Ba2 O6 Pu1 Sb1 (space group C2/m, #12); r2SCAN+U; 5s-projected electron count per Sb site in the occupied bands: 0.7; DOS-weighted average of E − E_VBM over occupied Sb 5s states: -9.45 eV; 5p-projected electron count per Sb site in the occupied bands: 1.1; DOS-weighted average of E − E_VBM over occupied Sb 5p states: -6.28 eV; 2p-projected electron count per O site in the occupied bands: 5.0; DOS-weighted average of E − E_VBM over occupied O 2p states: -3.99 eV
O9 Pb3 Ti2 Zr1 (space group Cm, #8); r2SCAN + SOC; VB spin splitting: 12 meV; linear-in-k valence-band spin-splitting parameter: 0.39 eV Å; SOC-induced conduction-band spin splitting: 0.00 meV; spin-splitting coefficient α_CB: 0.06 eV Å
Pt3 Ta1 (space group Pmmn, #59); r2SCAN; plasma frequency: 3.79 eV; root-mean-square Fermi velocity: 4.18 ×10⁵ m/s; ρ_0λ product: 16.0 ×10⁻¹⁶ Ω m²; minimum plasma frequency: 2.73 eV; maximum plasma energy ħω_p: 4.32 eV; resistivity scaling figure of merit ρλ for the best axis: 12.8 ×10⁻¹⁶ Ω m²
B2 Nb1 Rh5 Sc2 (space group P4/mbm, #127); r2SCAN; reflectance at a wavelength of 450 nm: 51 %; reflectance at a wavelength of 550 nm: 51 %; reflectance at a wavelength of 633 nm: 50 %; reflectance at a wavelength of 650 nm: 50 %
Ba2 Rb3 S6 U1 (space group C2/m, #12); r2SCAN+rVV10; principal component of the electric field gradient at the barium site: 8.28 ×10²¹ V/m²; (V_xx − V_yy)/V_zz at the Ba site: 0.04; magnitude of C_Q(Ba): 47.3 MHz; Ba NQR frequency ν_NQR (highest line): 23.6 MHz
Cd1 Na2 O4 Sn1 (space group P2/m, #10); r2SCAN; r2SCAN band gap without spin-orbit coupling: 1.84 eV
La1 Mg1 Pt4 (space group F4̄3m, #216); r2SCAN; N(E_F): 0.40 per eV per atom
P1 Ti2 (space group P6̄2m, #189); r2SCAN; λ_dip (reflectance): 440 nm; reflectance at the dip minimum: 43 %
Au1 H2 K3 (space group P2₁/m, #11); r2SCAN+rVV10 shifted to the HSE06 gap; photon energy at which the direct absorption coefficient reaches 1 μm⁻¹: 3.03 eV; computed onset energy in excess of the band gap E_g: 0.11 eV; photon energy at which the direct absorption coefficient reaches 10 μm⁻¹: 3.05 eV; absorption coefficient at 589 nm from direct transitions: 0.00 per μm; limiting efficiency of a 0.5-micrometre-thick solar cell based on the direct absorption spectrum: 4.1 %
Fe1 O9 Rh2 Sr4 (space group P321, #150); r2SCAN+U; 3d-projected electron count per Fe site in the occupied bands: 5.7; DOS-weighted average of E − E_VBM over occupied Fe 3d states: -6.02 eV; 4d-projected electron count per Rh site in the occupied bands: 7.1; DOS-weighted average of E − E_VBM over occupied Rh 4d states: -3.13 eV; 2p-projected electron count per O site in the occupied bands: 5.1; DOS-weighted average of E − E_VBM over occupied O 2p states: -3.24 eV
Ni5 O24 P6 Te1 (space group R3, #146); r2SCAN+U; average volume of nickel atoms by Bader partitioning: 8.9 Å3; average volume of phosphorus atoms by Bader partitioning: 2.9 Å3; average volume of tellurium atoms by Bader partitioning: 8.5 Å3; average volume of oxygen atoms by Bader partitioning: 14.7 Å3
CeY3S6 (space group P21/m); r2SCAN; largest sphere-integrated spin magnetic moment: 0.99 μ_B
Al2 Pd9 Sb1 (space group P4/mmm, #123), Mössbauer signal from 121Sb nuclei; r2SCAN; δ_IS (Sb, rel. to InSb): 0.23 mm/s; quadrupole coupling eQV_zz at the Sb site: -1.83 mm/s; principal component of the electric field gradient at the antimony site: 4.18 ×10²¹ V/m²; (V_xx − V_yy)/V_zz at the Sb site: 0.00
Cu2 Gd1 In1 (space group Fm3̄m, #225); r2SCAN; N(E_F): 0.35 per eV per atom
Ni2 Si3 Zr2 (space group Cmcm, #63); r2SCAN; atomic volume: 14.7 A^3/atom
Br8 Cs2 Pu3 (space group C2/m, #12); r2SCAN+rVV10; formation energy from the elements: -1.85 eV/atom